[r2SCAN meta-GGA] monoclinic Eu5 Li2 O8 [C2/m]: electrons per atom (filled shells, Eu 5d) = 1.2, band centre from the Fermi level (filled shells, Eu 5d) = -3.48 eV, electrons per atom (filled shells, Eu 4f) = 6.4, band centre from the Fermi level (filled shells, Eu 4f) = -1.14 eV, electrons per atom (filled shells, O 2p) = 4.9, band centre from the Fermi level (filled shells, O 2p) = -2.96 eV
[r²SCAN+rVV10] orthorhombic Bi2 Ca5 Sb2 [Cmce]: electrons per atom (filled shells, Sb 5p) = 4.5, band centre from the Fermi level (filled shells, Sb 5p) = -2.72 eV
[r²SCAN+rVV10] monoclinic Al2 Br8 Zn1 [C2/m]: electrons per atom (filled shells, Zn 3d) = 10, band centre from the valence band top (filled shells, Zn 3d) = -5.78 eV, electrons per atom (filled shells, Al 3p) = 1.6, electrons per atom (filled shells, Br 4p) = 5.4, band centre from the valence band top (filled shells, Br 4p) = -1.57 eV
[r2SCAN meta-GGA] orthorhombic Hf1 Si1 Ta2 [Cmcm]: electrons per atom (filled shells, Hf 5d) = 3.1, band centre from the Fermi level (filled shells, Hf 5d) = -1.86 eV, electrons per atom (filled shells, Ta 5d) = 4.0, band centre from the Fermi level (filled shells, Ta 5d) = -2.00 eV, electrons per atom (filled shells, Si 3p) = 3.0, band centre from the Fermi level (filled shells, Si 3p) = -3.50 eV
[r²SCAN+rVV10] rhombohedral Ac1 Br6 Cs1 Tl2 [R3]: electrons per atom (filled shells, Cs 5p) = 6.0, band centre from the valence band top (filled shells, Cs 5p) = -7.05 eV, electrons per atom (filled shells, Tl 6s) = 2.0, band centre from the valence band top (filled shells, Tl 6s) = -3.32 eV, electrons per atom (filled shells, Tl 6p) = 0.8, electrons per atom (filled shells, Ac 6d) = 1.6
[r2SCAN meta-GGA] triclinic RbLiTeO3·2H2O [P1]: electrons per atom (filled shells, Rb 4p) = 6.0, band centre from the valence band top (filled shells, Rb 4p) = -9.32 eV, electrons per atom (filled shells, H 1s) = 0.4, band centre from the valence band top (filled shells, H 1s) = -6.80 eV, electrons per atom (filled shells, Te 5s) = 1.2, band centre from the valence band top (filled shells, Te 5s) = -7.75 eV
[r2SCAN meta-GGA] monoclinic Li1 O2 [P2_1/c]: electrons per atom (filled shells, O 2p) = 4.3, band centre from the Fermi level (filled shells, O 2p) = -4.79 eV
[r²SCAN+rVV10] monoclinic Ac1 Bi2 Na3 S6 [C2/m]: electrons per atom (filled shells, S 3p) = 4.8, band centre from the valence band top (filled shells, S 3p) = -1.65 eV
[r²SCAN+rVV10] monoclinic In1 Te2 [C2/m]: electrons per atom (filled shells, In 5s) = 1.2, band centre from the Fermi level (filled shells, In 5s) = -6.07 eV, electrons per atom (filled shells, In 5p) = 1.8, electrons per atom (filled shells, Te 5s) = 1.8, band centre from the Fermi level (filled shells, Te 5s) = -11.23 eV, electrons per atom (filled shells, Te 5p) = 4.2
[r2SCAN meta-GGA] orthorhombic B4 Mn2 Ti1 [Immm]: electrons per atom (filled shells, Ti 3d) = 2.9, band centre from the Fermi level (filled shells, Ti 3d) = -3.16 eV, electrons per atom (filled shells, Mn 3d) = 5.7, band centre from the Fermi level (filled shells, Mn 3d) = -2.53 eV, electrons per atom (filled shells, B 2p) = 2.6, band centre from the Fermi level (filled shells, B 2p) = -4.98 eV
[r²SCAN+rVV10] monoclinic Ba1 H1 I2 [C2/m]: electrons per atom (filled shells, Ba 5p) = 6.0, band centre from the valence band top (filled shells, Ba 5p) = -12.14 eV, electrons per atom (filled shells, H 1s) = 1.0, band centre from the valence band top (filled shells, H 1s) = -5.89 eV, electrons per atom (filled shells, I 5p) = 5.7, band centre from the valence band top (filled shells, I 5p) = -0.99 eV
[r2SCAN meta-GGA] 6H-ZnS: electrons per atom (filled shells, Zn 3d) = 10, band centre from the valence band top (filled shells, Zn 3d) = -6.13 eV, electrons per atom (filled shells, S 3p) = 5.2, band centre from the valence band top (filled shells, S 3p) = -2.63 eV